DFT results

- AgGeTeO₆ (C2/c), for T = 600 K: r2SCAN median mean free path of heat carriers 20 nm, median group velocity vg of the heat carriers 2.8 km s⁻¹, median heat-carrier lifetime 7.1 ps
- PrV₂O₆(IO₃) (Pbcm), for T = 600 K: r2SCAN median mean free path of heat carriers 2.1 nm, median group velocity vg of the heat carriers 2.2 km s⁻¹, median heat-carrier lifetime 1.1 ps
- Pd₂₁Ge₈ (I4₁/a), for T = 300 K: r2SCAN median mean free path of heat carriers 5.0 nm, median group velocity vg of the heat carriers 1.6 km s⁻¹, median heat-carrier lifetime 3.2 ps
- CuCoO₂ delafossite, for T = 300 K: r2SCAN+U median mean free path of heat carriers 150 nm, median group velocity vg of the heat carriers 4.2 km s⁻¹, median heat-carrier lifetime 31 ps
- Y₂IrO₆ (P2₁/c), for T = 300 K: r2SCAN median mean free path of heat carriers 35 nm, median group velocity vg of the heat carriers 2.5 km s⁻¹, median heat-carrier lifetime 11 ps
- MgHgSe₂ (P1), for T = 300 K: r2SCAN+rVV10 median mean free path of heat carriers 5.2 nm, median group velocity vg of the heat carriers 1.4 km s⁻¹, median heat-carrier lifetime 4.3 ps
- AgHgF4 (I4/mcm), at 300 K: r2SCAN median mean free path of heat carriers 15 nm, median group velocity vg of the heat carriers 1.8 km s⁻¹, median heat-carrier lifetime 7.2 ps
- CrVMo₂O₆ (R3), for T = 600 K: r2SCAN+U median mean free path of heat carriers 36 nm, median group velocity vg of the heat carriers 3.5 km s⁻¹, median heat-carrier lifetime 8.7 ps